Computed values

Q: What does DFT (PBEsol) give for HfMo5 (P4/mmm)?
A: The electrical resistivity at 300 K is 6 μΩ-cm.

Task: estimate the r2SCAN meta-GGA result for Cu4Ge2Zr3 (P-62m) (remark: doubtful).
Answer: electrical resistivity at 300 K 79 μΩ-cm

Q: What does DFT (PBEsol) give for CuPt5Zn2 (I4/mmm)?
A: The electrical resistivity at 300 K is 11 μΩ-cm.

Q: What does r2SCAN meta-GGA give for ZnAg6Al (P-6m2)?
A: The electrical resistivity at 300 K is 7 μΩ-cm.

Task: estimate the DFT (PBEsol) result for N4Nb3Zr3 (R32) (on the lattice of Zr3Mo3N4).
Answer: electrical resistivity at 300 K 66 μΩ-cm

Task: estimate the DFT (PBEsol) result for MoN3NbTi (Cm) (remark: doubtful).
Answer: electrical resistivity at 300 K 38 μΩ-cm

Task: estimate the DFT (PBEsol) result for CuMoPtTa (Pmmm).
Answer: electrical resistivity at 300 K 24 μΩ-cm

Q: What does DFT (PBEsol) give for BaGaZn (P-6m2) (remark: doubtful: two programs disagree under PBEsol)?
A: The electrical resistivity at 300 K is 57 μΩ-cm.

Task: estimate the DFT (PBEsol) result for As2Mo5P3 (P-6m2) (on the lattice of Ta5As2P3).
Answer: electrical resistivity at 300 K 19 μΩ-cm

Task: estimate the DFT (PBEsol) result for GaPtZn (P-62m).
Answer: electrical resistivity at 300 K 18 μΩ-cm

Q: What does DFT (PBEsol) give for Ge3La2Ni (Pmm2)?
A: The electrical resistivity at 300 K is 80 μΩ-cm.

Q: What does DFT (PBEsol) give for Cu2Mo (C2/c)?
A: The electrical resistivity at 300 K is 45 μΩ-cm.

Q: What does r2SCAN meta-GGA give for CNbSiZr (P-3m1) (on the lattice of ZrNbCGe)?
A: The electrical resistivity at 300 K is 36 μΩ-cm.

Task: estimate the r2SCAN meta-GGA result for C2Ti3 (R-3c) (on the lattice of Mo3C2).
Answer: electrical resistivity at 300 K 54 μΩ-cm

Q: What does r2SCAN meta-GGA give for BaMgPd2Zn (I-4m2)?
A: The electrical resistivity at 300 K is 14 μΩ-cm.

Q: What does r2SCAN meta-GGA give for TaTiW (Amm2)?
A: The electrical resistivity at 300 K is 26 μΩ-cm.

Q: What does DFT (PBEsol) give for AgAlNiZr (P-3m1)?
A: The electrical resistivity at 300 K is 36 μΩ-cm.

Q: What does r2SCAN meta-GGA give for CuGeSiTa (P4/nmm) (on the lattice of HfCuGeSi) (remark: doubtful)?
A: The electrical resistivity at 300 K is 65 μΩ-cm.

Q: What does DFT (PBEsol) give for C4HfScTi2 (P2/m)?
A: The electrical resistivity at 300 K is 8 μΩ-cm.

Q: What does DFT (PBEsol) give for BaNiZn (P-6m2)?
A: The electrical resistivity at 300 K is 25 μΩ-cm.

Task: estimate the r2SCAN meta-GGA result for CaSr3Zn2 (P4mm) (on the lattice of BaSr3Zn2).
Answer: electrical resistivity at 300 K 30 μΩ-cm

Task: estimate the DFT (PBEsol) result for N4VZr3 (Pmm2).
Answer: electrical resistivity at 300 K 41 μΩ-cm

Q: What does DFT (PBEsol) give for AgHfTa (P4/nmm)?
A: The electrical resistivity at 300 K is 25 μΩ-cm.

Task: estimate the DFT (PBEsol) result for AuCaCuLa (P3m1) (on the lattice of CaLaIrCu).
Answer: electrical resistivity at 300 K 55 μΩ-cm

Task: estimate the r2SCAN meta-GGA result for CuMo4Pt3 (Cmm2).
Answer: electrical resistivity at 300 K 31 μΩ-cm

Task: estimate the r2SCAN meta-GGA result for PtSrZn (P-6m2).
Answer: electrical resistivity at 300 K 11 μΩ-cm

Task: estimate the DFT (PBEsol) result for Ga3NiSi2Y3 (P-62m).
Answer: electrical resistivity at 300 K 37 μΩ-cm

Q: What does r2SCAN meta-GGA give for Al4GaIr5 (P4/mmm)?
A: The electrical resistivity at 300 K is 5 μΩ-cm.

Q: What does r2SCAN meta-GGA give for Al3Ti4 (I4/mmm)?
A: The electrical resistivity at 300 K is 76 μΩ-cm.

Q: What does r2SCAN meta-GGA give for Zr2NbMoC3 (R3m) (on the lattice of Ta2NbMoC3)?
A: The electrical resistivity at 300 K is 40 μΩ-cm.

Q: What does DFT (PBEsol) give for MgScRuCu (F-43m)?
A: The electrical resistivity at 300 K is 14 μΩ-cm.

Q: What does r2SCAN meta-GGA give for AgMgPdZr (F-43m)?
A: The electrical resistivity at 300 K is 39 μΩ-cm.